Q: What does HSE06 ΔSCF on r²SCAN+rVV10 geometries give for a surface Al atom (bonded to 3 N, and to F of the adsorbate; 0.2 Å below the adsorbate-free surface's top heavy atom; one of 2 alike) beside intact adsorbed SiF4 on clean AlN(10-10) (coverage 1.08 per nm²) (remark: its lab check passed, but had no case like this; at best metastable, as a reacted form is lower)?
A: The core-level Al 2p3/2 binding-energy shift (relative to the substrate's own line) is 0.97 eV.

Task: estimate the DD-PBE0 result for Cl_i in a-In-Ga-Zn-O (In:Ga:Zn = 3:2:1) (at a site where it rests at charge -1 as a chloride ion, with Cl bonded to In at 2.66 Å, In at 2.75 Å, Fermi level at the conduction band minimum, against ½Cl2) (remark: a learned potential made the glass; not checked against measurements; one site in one model; includes a lasting rearrangement of the glass).
Answer: formation energy (charge -1) -0.28 eV

Q: What does r²SCAN with semicore states give for an O atom (bonded to 3 In and 1 Ga at 1.85 to 2.24 Å) in non-crystalline In-Ga oxide of metal composition In:Ga = 1:1 (defect-free, quenched sample 1) (remark: such values missed their lab check; a learned potential made the glass)?
A: The quadrupole coupling C_Q of ¹⁷O is 4.58 MHz.

Task: estimate the r²SCAN-D4/SMD//B3LYP-D4 result for HF<sub>2</sub>⁻-induced splitting of Ge(SiH<sub>3</sub>)<sub>2</sub>(OH)-SiH<sub>3</sub> (SiGe model cluster) at its Ge–Si bond under aqueous conditions (3 further explicit waters, etchant at 1 mol/L, direct path with no adduct) (remark: this method missed its lab check; the change with temperature is unreliable; a structure keeps a stray imaginary mode; ωB97M-V's barriers for Ge and SiGe are far above those from measured etch rates).
Answer: log10 of the Eyring rate per bond in s⁻¹ (80 °C, 1 mol/L of etchant) -9.8

Q: What does rev-vdW-DF2 give for the band of the umbrella of CH3 bonded to Si (3 modes per cell) at the reacting site after the step SiMe3Cl → SiMe3* + Cl* on bare buckled-dimer Si(100)-p(2×2) surface (1.2 nm² cell) (remark: the product may have lower forms)?
A: The harmonic wavenumber (intensity-weighted mean) is 1222 cm-1.

Q: What does HSE06//r²SCAN+rVV10 give for Ge(100)-p(2×2) + 4.7 F/nm², adsorbed on the bare buckled-dimer surface (1.28 nm² cell) (remark: r2SCAN+rVV10 missed its lab check on level shifts)?
A: The shift of the vacuum level from the unmodified surface (against the potential deep in the slab) is 1.82 eV.

Q: What does ωB97M-V//ωB97X-D3(BJ) give for the gas-phase electron-impact dissociative ionization Ir(N<sub>2</sub>) + e⁻ → Ir⁺ + N<sub>2</sub> + 2e⁻ (remark: not checked against measurements; a ground state's spin is unsure)?
A: The thermochemical threshold energy at 0 K is 9.68 eV.

Q: What does transition-state theory on RPBE//r²SCAN+rVV10 give for the etch step (*Ge)2(*SiH)GeF + HF(g) → (*Ge)(*SiH)GeF2 + *GeH (HF breaking the Ge-Ge back bond) on Si0.5Ge0.5(100)-(2×1), with one H on each dimer atom (1.22 nm² cell) (remark: r2SCAN+rVV10 missed its lab check on barriers; one random arrangement of the alloy)?
A: The log10 of the rate of crossing the barrier in s⁻¹ (from the gas at 1 Torr, per free site, 25 °C) is -20.9, the log10 of the rate of crossing the barrier in s⁻¹ (from the gas at 1 Torr, per free site, 250 °C) is -10.7, the log10 of the rate of crossing the barrier in s⁻¹ (from the gas at 1 Torr, per free site, 600 °C) is -5.1 and the log10 of the rate constant of crossing the barrier in s⁻¹ (from the adsorbed state, 25 °C) is -13.8.

Q: What does r²SCAN + transition-state theory with r²SCAN vibrations give for orthorhombic Ru<sub>2</sub>Si (Pnma) (0.2 at.% excess Si) (remark: this method missed its lab check on diffusion in compounds; a lower path may exist)?
A: The Arrhenius activation energy at 300 °C of the net-transport (not tracer) diffusivity of Ru (along b) is 2.18 eV, the log10 of the net-transport (not tracer) diffusivity of Ru in cm²/s at 100 °C (along b) is -34.2, the log10 of the net-transport (not tracer) diffusivity of Ru in cm²/s at 300 °C (along b) is -24.2, the log10 of the net-transport (not tracer) diffusivity of Ru in cm²/s at 400 °C (along b) is -21.2, the prefactor of the net-transport (not tracer) diffusivity of Ru (along b) is 9e-06 cm²/s and the activation volume of the net-transport (not tracer) diffusivity of Ru (along b) is 0.91 atomic volumes.

Q: What does HSE06 on r²SCAN geometries give for an O atom (bonded to 1 In, 1 Ga and 2 Zn; 3.48 Å from the defect) at an O vacancy (charge +2; the missing O was bonded to 2 Ga and 1 Zn; nearest metals Ga at 2.5 Å, Ga at 2.9 Å, Zn at 3.0 Å, Ga at 3.6 Å and In at 3.8 Å) in low-density amorphous InGaZnO<sub>4</sub> (4.75 g/cm³) (remark: such values missed their lab check; a learned potential made the glass)?
A: The quadrupole coupling C_Q of ¹⁷O is 3.44 MHz.

Q: What does a collision-limit estimate on r²SCAN-D4//PBE0-D3(BJ) give for the gas-phase reaction SeH(SiMe3) → SeH + SiMe3 (remark: not checked against measurements)?
A: The log10 of an upper bound on the high-pressure rate constant in s⁻¹ (200 °C) is -19.4, the log10 of an upper bound on the high-pressure rate constant in s⁻¹ (300 °C) is -13.0 and the log10 of an upper bound on the high-pressure rate constant in s⁻¹ (400 °C) is -8.6.

Q: What does r²SCAN on r²SCAN+rVV10 geometries give for the reaction Si-O + H2 → Si-H + H-O of one molecule with one Si-O bond in Si<sub>27</sub>C<sub>18</sub>O<sub>45</sub>H<sub>54</sub> supercell representing low-k OSG (SiCOH) with 2 terminal methyls per 3 Si (at one 1.64 Å bond picked as typical, with the attacked Si bonded to 3 O and 1 C, and the leaving O to 2 Si at an angle of 134° to the bond) (remark: the same calculation in r2SCAN+rVV10 missed its lab check on reaction energies; the glass is a bond-switching model)?
A: The reaction energy (from the free gas and the empty glass, negative if favourable) is 1.27 eV.

Q: What does a mean-field microkinetic model on rev-vdW-DF2 (worse than guessing on published processes) give for thermal-mode ALD of NiSi<sub>2</sub>, step 1 Ni(CH<sub>2</sub>CHCH<sub>2</sub>)<sub>2</sub>, step 2 Si<sub>2</sub>H<sub>6</sub>, on the Si-terminated NiSi<sub>2</sub>(111) growth surface (doses: 10 Pa for 2 s then 100 Pa for 10 s, with 5 s purges) (remark: this model missed its lab check; growth from the precursor alone may be false; the model has no sink for the precursor's carbon, so any that stays limits growth; no sign that the precursor is stable; saturation is unsure, as dense layers rebuild the surface; the precursor may go on decomposing, so the real window may end far lower; the film may be impure; a dose's limit may be the assumed depth at some temperatures; near this end, the cycles swing, perhaps falsely, and their mean is taken)?
A: The highest temperature of the ALD window (scanned from 50 to 400 °C) is 175 °C.

Task: estimate the r²SCAN+rVV10 result for the reaction Co(CO)3(NO) → Co(CO)2(NO)* + CO on methylated amorphous SiO<sub>2</sub> with 2.8 Si-CH<sub>3</sub>/nm² and 1.4 OH/nm² (model of SiOCH) (1.45 nm² cell) (remark: one patch of a glass that a learned potential made; the slab may have a lower form).
Answer: Bader charge of the reacting O atom at the transition state -1.45 e, Bader charge of the reacting Co atom at the transition state 0.81 e and Bader charge of the reacting C atom at the transition state 1.11 e

Q: What does HSE06 + one-dimensional multiphonon theory give for Hg at the Zr position in monoclinic ZrO<sub>2</sub> (P2<sub>1</sub>/c) (net spin 1 μB at charge +1 and 0 μB at charge 0, in a metastable form at charge +1) (remark: the host also self-traps holes; from an extrapolated curve; such values missed their lab check badly, and real capture can be far faster)?
A: The direct multiphonon capture cross-section at 300 K (hole capture at charge 0) is 5.7e-15 cm², the direct multiphonon capture cross-section at 150 K (hole capture at charge 0) is 8.5e-15 cm², the direct multiphonon capture cross-section at 450 K (hole capture at charge 0) is 4.3e-15 cm², the direct multiphonon capture coefficient at 300 K (hole capture at charge 0) is 3.6e-08 cm³/s and the activation energy of the capture cross-section near 300 K (hole capture at charge 0) is -0.02 eV.

Q: What does DD-r²SCAN give for Ge at the Si position in β-Si<sub>3</sub>N<sub>4</sub> (in its lowest form at each charge) (remark: not checked against measurements)?
A: The transition level above valence band (0/-2) is 5.38 eV, the pressure coefficient of the transition level's height above the valence band (0/-2) is 7 meV/GPa and the pressure coefficient of the transition level's depth below the conduction band (0/-2) is 7 meV/GPa.

Task: estimate the transition-state theory on optB88-vdW//r²SCAN+rVV10 result for the reaction Hf(MeCp)2Me(OMe) → C14H19HfO* + H* (by C-H scission; Hf(MeCp)2Me(OMe) = methoxo(methyl)bis(methylcyclopentadienyl)hafnium) at a full inhibitor layer of 3-hexyne (bound by hexyne → C6H9* + ½ H2; 3.2 per nm²) on clean (0001) facet of Ru (1.57 nm² cell, gas at 10 Pa) (remark: not checked against measurements; with estimated vibrations).
Answer: Arrhenius activation energy of the reaction from the adsorbed state (250 °C) 2.01 eV, log10 of the rate constant of the reaction from the adsorbed state in s⁻¹ (250 °C) -8.9 and log10 of the reaction probability per collision (250 °C) -19.7

Q: What does LDA give for HfO<sub>2</sub>:Ba (3.12 cat%) in the monoclinic P21/c phase with compensating V_O on 1.56% of sites (stress-free, one quasi-random Hf31BaO63 cell) (remark: not checked against measurements)?
A: The energy relative to the polar Pca21 phase is -33.2 meV per formula unit.

Task: estimate the r2SCAN result for a Ga atom (with a share of the trapped electrons; neighbours O at 1.86, 1.91 and 1.94 Å; nearest metal Zn at 2.38 Å; 1.71 Å from the defect) at an O vacancy (charge 0; the missing O was bonded to 2 In, 1 Ga and 1 Zn; nearest metals Ga at 1.7 Å, Zn at 1.7 Å, In at 2.5 Å, In at 3.0 Å and Ga at 3.5 Å) in amorphous indium gallium zinc oxide with an atomic ratio of In:Ga:Zn = 5:1:3 (remark: such values missed their lab check; a learned potential made the glass).
Answer: quadrupole coupling C_Q of ⁷¹Ga -26.4 MHz and field-gradient asymmetry η 0.41

Q: What does RPBE on r²SCAN geometries give for the recoil ejection of S from the surface of monolayer of MoS2 (kick 50° from the outward normal at a random open azimuth to the S atom, which has 3 S-Mo bonds to the surface and is outermost, 1.40 nm² cell at 0 K) (remark: not checked against measurements)?
A: The frozen-atom removal energy (to take neutral S far away with every atom frozen) is 5.38 eV.

Q: What does r2SCAN give for an In atom (bonded to 7 O; to 6 O without the defect; 3.34 Å from the defect) at an O vacancy holding two H (charge 0; as two H on metals; the missing O was bonded to 4 In; nearest metals In at 2.1 Å, In at 2.4 Å, In at 2.7 Å, In at 2.8 Å and In at 3.5 Å) in amorphous In2O3 (remark: not checked against measurements; a learned potential made the glass; includes a lasting rearrangement of the glass; with the core hole its sign may differ)?
A: The initial-state In 1s binding-energy shift (relative to its element's mean in the defect-free film) is 0.22 eV and the initial-state In 1s binding-energy shift (relative to the same atom without the defect) is -0.09 eV.

Task: estimate the LAK on r²SCAN geometries result for a Ga atom (bonded to 5 O; to 4 O without the defect; 2.88 Å from the defect) at interstitial H (charge -1; as a hydroxyl; nearest metals Ga at 2.3 Å, Ga at 2.4 Å, Ga at 2.4 Å, Ga at 2.9 Å and Ga at 3.0 Å) in non-crystalline Ga-Zn oxide of metal composition Ga:Zn = 5:1 (remark: such values missed their lab check; a learned potential made the glass; metals trap two of the electrons, and in HSE06 such forms are almost never as stable as charge +1).
Answer: quadrupole coupling C_Q of ⁷¹Ga -8.7 MHz

Task: estimate the rev-vdW-DF2 result for the reaction Mo((CH3)3CN)2(N(CH3)2)2* → Mo(CH3C(CH2)(CH3)N)((CH3)3CN)(N(CH3)2)2* + H* on Mo(321) (remark: this method puts whole depositions too far uphill).
Answer: reaction energy (each species adsorbed separately) -1.21 eV

Task: estimate the ωB97M-V//ωB97X-D3(BJ) result for gaseous GeH3(SMe) (name: (methanethiolato)germane) (remark: not checked against measurements).
Answer: vertical ionization energy 8.98 eV and adiabatic ionization energy 8.71 eV

Q: What does HSE06 on r²SCAN geometries give for Ge:Al (Fd-3m, [Al] = 6.8×10²⁰ cm⁻³, 1.56% of Ge sites) (periodic array of neutral dopants, at the undoped r2SCAN lattice, no spin-orbit coupling, conduction band edge taken at L) (remark: not checked against measurements)?
A: The shift on doping of the lowest level into which the conduction band edge splits is -0.011 eV, the spectral weight of the lowest level into which the conduction band edge splits is 7 %, the shift on doping of the second-lowest level into which the conduction band edge splits is 0.031 eV, the spectral weight of the second-lowest level into which the conduction band edge splits is 74 %, the shift on doping of the third-lowest level into which the conduction band edge splits is 0.242 eV and the spectral weight of the third-lowest level into which the conduction band edge splits is 15 %.

Task: estimate the PBEsol result for the step along [011] on the Al-terminated (100) surface of cubic NiAl (Pm-3m) (unreconstructed, one layer high, from the vicinal (5 -1 1) surface with terraces 10.1 Å wide, third lowest-energy edge termination in PBEsol at midway chemical potentials, whose least coordinated atom is Al with 4 neighbours, with 1 more Al atom per period than the crystal and its terraces would have, mean over the Al atoms with 9 neighbours within 2.98 Å).
Answer: outward displacement from the bulk site (normal to the vicinal surface) -0.02 Å and mean change in its bond lengths from the bulk -0.1 %

Task: estimate the harmonic free energies on r²SCAN+rVV10//rev-vdW-DF2 result for the NO adsorbate layer on the mixed Ni–Si termination of NiSi(010) (axis convention b < a < c) (1.16 nm² cell) (remark: not checked against measurements; rough, and ignores reactions; a lower bound, as no denser layer was counted).
Answer: equilibrium coverage (200 °C, under 10 Pa of NO) 8.7 per nm²

Q: What does HSE06 on r²SCAN+rVV10 geometries give for polar orthorhombic (Pca21) ZrO2 with Ge on 6.25% of the cation sites and uncompensated vacancies on 3.12% of the O sites (stress-free, one quasi-random Zr30Ge2O62 cell, uniform polarization reversal through the tetragonal structure) (remark: not checked against measurements; the tetragonal structure is distorted; the reversed state isn't stable)?
A: The barrier to reach the tetragonal phase is 21.6 meV per formula unit.

Task: estimate the PW6B95-D3(BJ)//ωB97X-D3(BJ) result for gas-phase ligand exchange between TiBr<sub>4</sub> and SiH(CH<sub>3</sub>)<sub>3</sub> to form TiHBr<sub>3</sub> and SiBr(CH<sub>3</sub>)<sub>3</sub> (remark: not checked against measurements).
Answer: reaction enthalpy at 298 K 68.3 kJ/mol

Task: estimate the HSE06 result for N at the O position in tetragonal PbTiO<sub>3</sub> (P4mm) (on the 2c site with 2 Ti neighbours at a mean 1.97 Å).
Answer: distance from the N atom to its nearest neighbour, O (charge +3) 1.22 Å, displacement of the N atom from the lattice site (charge +3) 0.26 Å, distance from the N atom to its nearest neighbour, O (charge +2) 1.32 Å, displacement of the N atom from the lattice site (charge +2) 0.19 Å, distance from the N atom to its nearest neighbour, Ti (charge -1) 1.93 Å and displacement of the N atom from the lattice site (charge -1) 0.05 Å

Q: What does r²SCAN+rVV10 give for a free-standing (11-20) film of 6 cation layers cut from α (corundum, R-3c) Al2O3 (indexed on a 4.8 × 4.8 × 13.0 Å cell, bare) (remark: not checked against measurements)?
A: The mean bond length of O bound to 2 cations (at the surface) is 1.73 Å, the mean Bader charge of O bound to 2 cations (at the surface) is -1.62 e, the mean bond length of O bound to 3 cations (at the surface) is 1.84 Å, the mean Bader charge of O bound to 3 cations (at the surface) is -1.65 e, the mean bond length of O bound to 4 cations (at the surface) is 1.96 Å and the mean Bader charge of O bound to 4 cations (at the surface) is -1.68 e.

Q: What does r2SCAN give for an O vacancy in amorphous In-Ga-Zn oxide (In:Ga:Zn = 5:1:6) (162-atom sample no. 3) (remark: a learned potential made the glass; not checked against measurements; the RPA puts such levels lower in energy; the neutral vacancy may ionise in a larger cell)?
A: The transition level below conduction band (+2/0, between each charge's most stable site) is -0.67 eV.